DFT results

Formula; Space group; Functional; Remark; E_f [eV atom⁻¹]
cubic CuSnGe; F-43m; revTPSS; -; 0.1
tetragonal AlZrHf2; P4/mmm; SCAN; -; -0.3
monoclinic HgCu2GeSTe2Se; Cm; PET-OMat-S (machine-learned potential); -; -0.2
monoclinic Zn6SSe2Te3; Pm; r2SCAN; -; -0.7
rhombohedral InTi2N; R3m; AM05; -; -1.3
Ca2Si3GeO10; P-1; MACE-MPA-0 (machine-learned potential); -; -2.8
tetragonal AlZrY; P4/nmm; MACE-MPA-0 (machine-learned potential); -; -0.3
OsGaOCl4; C2/m; HSE06; doubtful: it includes the strain energy of another functional's geometry; -0.6
tetragonal OsSc2Ca3; P4/mmm; r²SCAN+SOC; -; -0.1
trigonal Ta2BaF6; P-31m; MS2; doubtful: it includes the strain energy of another functional's geometry; -2.5
cubic InAl7Pd4; P-43m; PET-OMAD-S (machine-learned potential); -; -0.6
rhombohedral GaZn3; R-3m; PET-OMat-S (machine-learned potential); -; 0.0
NiMgGe; P4/nmm; PBEsol; -; -0.4
tetragonal AgKC2; P4/mmm; SevenNet-l3i5 (machine-learned potential); -; 0.3
hexagonal Sc2CsRbTe4; P-6m2; rSCAN; doubtful: it includes the strain energy of another functional's geometry; -1.5
orthorhombic W3Ta; Immm; r²SCAN+SOC; -; -0.1
tetragonal KLiSO4; I-4; HSE06; -; -2.0
monoclinic Cd2CaCs2S4; C2/m; vdW-DF3-opt1; doubtful: it includes the strain energy of another functional's geometry; -1.3
tetragonal In2AgZr; P4/mmm; rev-vdW-DF2; -; -0.3
orthorhombic BiLi9Sb2; Immm; PET-OMAD-S (machine-learned potential); -; -0.6
hexagonal AlCu2La; P63/mmc; PET-OMat-S (machine-learned potential); -; -0.3
Ni3PdTl8; Pm-3m; MACE-MPA-0 (machine-learned potential); -; 0.1
tetragonal Sn2Ni; I4/mcm; optB88-vdW; doubtful: it includes the strain energy of another functional's geometry; -0.1
trigonal Al2Hg2ScBa; P-3m1; SCAN; -; -0.6